Calculated properties

Crystal	Space group	System	Theory	Remark	Result
Ge5C3	Cm	+2% biaxial strain in the (001) plane, other dimensions held	GFN1-xTB (tight binding)	-	DOS within ~0.2 eV of E_F 0.163 states/eV per atom; ΔE vs. the undeformed cell 7.182 meV per atom; ⟨σ_∥⟩ (tension positive) 3.500 GPa
HfSn₃Zr₄N₂	Fmmm	keeping the HfTi₃Zr₄N₂ lattice	DFT-PBEsol	doubtful	DOS within ~0.2 eV of E_F 0.498 states/eV per atom
MgGa₂	R-3m	-	DFT (r2SCAN)	-	DOS within ~0.2 eV of E_F 0.453 states/eV per atom; average Fermi velocity 9.271 10⁵ m/s; Drude plasma energy ħω_p averaged over directions 7.338 eV; intraband plasma frequency ω_p (E ∥ ab) 7.851 eV; ħω_p,c 6.186 eV; ρ_0λ averaged over transport directions 9.431 10⁻¹⁶ Ω m²
MoPtAl₂	P4/mmm	under biaxial strain of -1% in the (001) plane	r²SCAN-L	-	DOS within ~0.2 eV of E_F 0.744 states/eV per atom; average Fermi velocity 2.907 10⁵ m/s; ΔE vs. the undeformed cell 0.910 meV per atom; ⟨σ_∥⟩ (tension positive) -0.890 GPa
Ti₂TaWC₄	P2/m	-	WC	-	DOS within ~0.2 eV of E_F 0.342 states/eV per atom
PtNiSi	P4/nmm	-	DFT-PBEsol	-	DOS within ~0.2 eV of E_F 0.113 states/eV per atom; G_H 75.19 GPa; Young's modulus E in the Hill approximation 203.8 GPa; single-crystal elastic constant C11 301.2 GPa; single-crystal elastic constant C12 200.3 GPa; single-crystal elastic constant C13 180.3 GPa
Ag₈Ga	I4/mmm	-	DFT (r2SCAN)	-	DOS within ~0.2 eV of E_F 0.270 states/eV per atom
CdCo₃O₄	R3m	-	DFT-PBEsol	not the ground state	DOS within ~0.2 eV of E_F 0.873 states/eV per atom; spin polarization P close to the Fermi level -60.72 %; largest on-site spin moment 2.382 μ_B
Pt₂AuCu₅	I4/mmm	-	DFT (r2SCAN)	-	DOS within ~0.2 eV of E_F 0.322 states/eV per atom
Sc₃NiAu₂	P4/mmm	-	MGGAC	-	DOS within ~0.2 eV of E_F 0.677 states/eV per atom
V₃B₄	Immm	-	DFT (r2SCAN)	-	DOS within ~0.2 eV of E_F 0.385 states/eV per atom
Y₂CuAu	Fm-3m	-	DFT-PBEsol	-	DOS within ~0.2 eV of E_F 0.563 states/eV per atom; average Fermi velocity 4.340 10⁵ m/s; G_H 35.56 GPa; Young's modulus E in the Hill approximation 94.08 GPa; single-crystal elastic constant C11 129.9 GPa; single-crystal elastic constant C12 67.69 GPa
GaInBi2	R3m	-	vdW-DF3-opt2	-	DOS within ~0.2 eV of E_F 0.145 states/eV per atom
BeSnGe₂P₄	I-4	-	DFT (LDA)	-	DOS within ~0.2 eV of E_F 0.501 states/eV per atom
HfPt₈	I4/mmm	-	r²SCAN+SOC	-	DOS within ~0.2 eV of E_F 0.874 states/eV per atom
MoPd₂	Cmcm	-	SCAN	-	DOS within ~0.2 eV of E_F 0.516 states/eV per atom
Lu₂Ga	I4/mmm	keeping the Y₂Ga lattice	SCAN	-	DOS within ~0.2 eV of E_F 0.749 states/eV per atom; average Fermi velocity 3.726 10⁵ m/s
CaZnAgIn	F-43m	-	DFT (r2SCAN)	-	DOS within ~0.2 eV of E_F 0.304 states/eV per atom; average Fermi velocity 9.361 10⁵ m/s
MgSc₂N	P6₃/mmc	-	DFT (LDA)	-	DOS within ~0.2 eV of E_F 1.006 states/eV per atom
ZrAuAl₂	P4/mmm	-	hybrid DFT (HSE06)	-	DOS within ~0.2 eV of E_F 0.326 states/eV per atom; average Fermi velocity 7.129 10⁵ m/s; G_H 68.13 GPa; Young's modulus E in the Hill approximation 173.0 GPa; single-crystal elastic constant C11 203.5 GPa; single-crystal elastic constant C12 94.45 GPa
ScHfRuCo	F-43m	-	DFT (LDA)	-	DOS within ~0.2 eV of E_F 0.437 states/eV per atom; average Fermi velocity 4.029 10⁵ m/s
SrAu₂AgZn₂	P-3m1	-	mBEEF	-	DOS within ~0.2 eV of E_F 0.345 states/eV per atom
CaMgZn₂Al	I-4m2	+1.5% biaxial strain in (001), no Poisson relaxation	DFT (LDA)	-	DOS within ~0.2 eV of E_F 0.502 states/eV per atom
Au5AgAl	P4/mmm	-	DFT (LDA)	doubtful	DOS within ~0.2 eV of E_F 0.309 states/eV per atom